{"formula": "LaPt5", "sg": "P6/mmm, no. 191", "xc": "DFT-PBEsol", "density of electronic states g(E) within roughly 0.4 eV on either side of the Fermi level [states/eV per atom]": 0.672}
{"formula": "CaZn2Sb2", "sg": "P-3m1, no. 164", "xc": "DFT-r2SCAN", "density of electronic states g(E) within roughly 0.4 eV on either side of the Fermi level [states/eV per atom]": 0.035}
{"formula": "Si3GeSn2", "sg": "P3m1, no. 156", "case": "neutral Ge vacancy, 24 atoms/cell", "xc": "DFT-PBE", "average nearest-neighbor outward relaxation at the defect site [Å]": -0.425, "maximum displacement of a host atom from its unrelaxed position [Å]": 0.446}
{"formula": "CdCr2S4", "sg": "I41/amd, no. 141", "case": "Al atom occupying a Cd lattice site, 1 of 4 replaced", "xc": "LAK", "remark": "doubtful: the moment doesn't fit the electron count, so bands are partly filled on this k-mesh", "total spin moment m_s of the cell [μ_B]": 24.89, "largest atomic spin magnetic moment [μ_B]": 3.162}
{"formula": "CdMn3Te4", "sg": "P-3m1, no. 164", "xc": "DFT-PBE", "remark": "not the ground state", "elastic modulus C13 [GPa]": 39.15, "elastic modulus C33 [GPa]": 61.48, "elastic modulus C44 [GPa]": 12.17, "largest atomic spin magnetic moment [μ_B]": 4.062}
{"formula": "(111) Tl surface", "sg": "Im-3m, no. 229", "case": "d_slab = 16.1 Å", "observed": "Tl (β, Im-3m): work function 3.78 eV (polycrystal, 533 K, photoemission)", "xc": "DFT-PBEsol", "work function φ [eV]": 3.62}
{"formula": "(001) TiRuSi surface", "sg": "Pnma, no. 62", "case": "d_slab = 14.5 Å", "xc": "DFT-r2SCAN", "work function φ [eV]": 3.55}
{"formula": "Al5PAs4", "sg": "Cm, no. 8", "case": "neutral Al vacancy (site 3 of 5), 30 atoms/cell", "xc": "DFT (LDA)", "remark": "doubtful", "total spin moment m_s of the cell [μ_B]": 0.996}